Simulation summary

crystal	symmetry	theory	volume [Å³ per atom]
Y₂Pt₂SnGe	P4̄m2	MACE-MPA-0 (machine-learned potential)	23.8